Calculated properties

rhombohedral LaAlO3 (space group R-3c), Si on Al's site next to Si on Al's site; hybrid DFT (HSE06); magnetic moment (q = +2) 0 μ_B
Ti₂GaN (space group P6₃/mmc), (10-10) facet, terminated by half a plane of N, with Ti₂Ga beneath; DFT (r2SCAN); outward shift δz of outer N atoms with respect to mid-slab -0.15 Å
AgCu2Se2 (space group P-3m1); r²SCAN+rVV10; mean atomic volume 19.5 Å3/atom
V2O5 (space group Cmcm); r²SCAN+rVV10; E_exf 14.0 meV/Å²; exfoliation energy 40 meV atom⁻¹; E_exf (lower-energy stacking) 23.4 meV/Å²; ionisation energy I of the free-standing layer 9.17 eV
vysotskite (palladium(II) sulfide) (space group P4₂/m), (101) facet, Pd-terminated, with 2 S beneath, from the bulk band edges; hybrid DFT (HSE06); valence band maximum below the vacuum level 6.13 eV
Bi₂Se₂S (space group Pnma), F_S; hybrid DFT (HSE06) (remark: further charges may be stable); (1+/1−) thermodynamic transition level above the valence band edge 1.50 eV; (1+/1−) thermodynamic transition level below the conduction band edge 0.04 eV
hafnon (hafnium orthosilicate), (Ti_Hf–F_O) defect complex; DFT (r2SCAN); binding energy E_b for (F_O-Ti_Hf)[1+] from F_O[1+] + Ti_Hf[0] (energy cost of separating the pair) 0.26 eV; binding energy E_b for (F_O-Ti_Hf)[0] from F_O[1+] + Ti_Hf[1−] (energy cost of separating the pair) 0.82 eV; binding energy E_b for (F_O-Ti_Hf)[1−] from F_O[0] + Ti_Hf[1−] (energy cost of separating the pair) 1.09 eV
K₃Ge(OH)S₃·H₂O (space group P-1), N_O, chemical potentials from equilibrium with the compound's decomposition products, position 2i, (x, y, z) = (0.46, 0.51, 0.21); r²SCAN with HSE06 band edges; defect formation energy of the +1 charge state for E_F at the valence band edge 0.86 eV; defect formation energy of the 0 charge state for E_F at the valence band edge 2.83 eV; defect formation energy of the -1 charge state for E_F at the valence band edge 4.41 eV
PbVO₃Cl (space group Pnma), (100) facet, Pb-terminated, with O beneath, from the bulk band edges; r²SCAN+rVV10; electron affinity 4.25 eV
SrAl₂O₄ (strontium aluminate) (space group P2₁), Li_Sr, 2a (0.2, 0, 0.03); r²SCAN with HSE06 band edges (remark: further charges may be stable); PL band width W(300 K) for electron capture by the 0 state 0.75 eV
CdGeAsP (space group I2₁2₁2₁), (011) facet, terminated by half a plane of As, with Cd beneath, from the bulk band edges; DFT (r2SCAN); electron affinity 3.95 eV
monoclinic gallium(III) oxide, (Ca_Ga–Be_Ga) defect complex; hybrid DFT (HSE06); magnetic moment (q = 0) 0 μ_B; magnetic moment (q = -1) 1 μ_B; magnetic moment (q = -2) 0 μ_B